First-principles data

[r2SCAN meta-GGA] Ni-Al compound Ni₂Al₃ [#164], one extra Si atom, having replaced one Al by kick-out, that Al pushed off its site (remark: not checked against measurements): relative formation energy of Si (most stable site = 0) under extreme Ni-rich conditions, at which a native defect forms at no energy cost = 1.07 eV, relative formation energy of Si (most stable site = 0) under extreme Al-rich conditions, at which a native defect forms at no energy cost = 0.44 eV, relative formation energy of Si (most stable site = 0) at chemical potentials midway between the two limits = 0.74 eV